Crystal	Symmetry	Case	Functional	Remark	Result	observed
(110) tetragonal Sn3AsTe2 surface	I4/mmm	12.1 Å film	LDA	-	work function φ 4.63 eV	-
CsKS	P4/nmm	(100) surface, 10.1 Å film	MVS	-	IP 3.04 eV	-
orthorhombic Pt5Al	Cmmm	-	PET-MAD-S 1.6 (machine-learned potential)	-	E_f -0.49 eV atom⁻¹	-
monoclinic LaCu6In6	C2/m	Ni incorporated on the Cu sublattice (site 1 of 2), 1 in 12	PBEsol	-	density of states within about 0.4 eV of the Fermi energy 0.299 states/eV per atom	-
(11-20) rhombohedral MgVN2 surface	R-3m	5.8 Å film	SCAN+rVV10	-	work function φ 3.36 eV	-
tetragonal CoPd3	P4/mmm	Zn incorporated on the Pd sublattice (next to 12 Pd), 1 in 24	PBEsol	doubtful	net spin magnetic moment per cell 22.75 μ_B	-
tetragonal SnSe (tin(II) selenide)	I4/mmm	(110) slab, 6.0 Å film	PBEsol	-	theoretical energy gap 0.00 eV	bulk SnSe (Pnma): band gap 0.9 eV (indirect)
(100) tetragonal MgCo2B2 surface	I4/mmm	5.1 Å film	r2SCAN	-	surface energy per unit area 2.75 J/m2	-
(010) monoclinic TiSi3C4 surface	Cm	6.3 Å film	r2SCAN+D3(BJ)-ATM	-	surface energy per unit area 2.45 J/m2	-
Zr5SeS3	Cm	-	MACE-MPA-0 (machine-learned potential)	-	average volume per atom 20.9 Å³ per atom	-
orthorhombic Mg2OS	Pmmn	Po incorporated on the S sublattice, 1 in 8	DD-RSH-CAM	-	theoretical largest spacing between adjacent energy levels near the Fermi level 4.510 eV; theoretical energy of the lowest unoccupied state relative to the highest occupied state 4.510 eV	-
Au5Ga2Ge2	C2/m	(110) surface, 10.5 Å film	BEEF-vdW	-	work function φ 4.66 eV	-
(010) orthorhombic Sr2Cu surface	Pnma	6.4 Å film	HSE06	doubtful	density of states within about 0.2 eV of the Fermi energy 0.577 states/eV per atom	-
SnGe	P63mc	(10-10) surface, 3.7 Å film, hydrogen-capped	PBEsol	-	conduction band minimum below the vacuum level 3.71 eV	-
monoclinic Sn3Ge2Se10	C2/m	free-standing 2D crystal, 2 layers	r2SCAN+D3(BJ)	-	IP 6.11 eV	-
Li2CuSn2	-	slab model of the (001) surface, about 10 Å thick	SCAN+rVV10	-	density of states within about 0.2 eV of the Fermi energy 0.489 states/eV per atom	-
tetragonal Cd2SeTe	I-42d	S incorporated on the Te sublattice, 1 in 8	HSE06	doubtful	theoretical largest spacing between adjacent energy levels near the Fermi level 1.439 eV	-
orthorhombic Mg8SeTe7	Pmm2	-	PBEsol	-	E_f -0.87 eV atom⁻¹	-
monoclinic Sn6Se5	C2/m	-	HSE06	doubtful: it includes the strain energy of another functional's geometry	E_f -0.25 eV atom⁻¹	-
orthorhombic Ti7WSn2C4P2	Aem2	far pair	rev-vdW-DF2	-	density of states within about 0.4 eV of the Fermi energy 0.445 states/eV per atom	-
(11-20) rhombohedral TiNb3CN3 surface	R3m	4.6 Å film	SevenNet-0 (machine-learned potential)	-	surface energy per unit area 1.97 J/m2	-
GdPdAl	P-62m	(10-10) surface, 6.2 Å film	r2SCAN	-	spin polarization P close to the Fermi level 10.06 %; maximum site-projected spin moment 6.900 μ_B	-
(001) cubic BaNiSn surface	P2_13	13.7 Å film	r2SCAN	-	density of states within about 0.2 eV of the Fermi energy 0.445 states/eV per atom	-
(110) monoclinic OsRuP4 surface	P2/m	12.6 Å film	PBEsol	-	work function φ 5.03 eV	-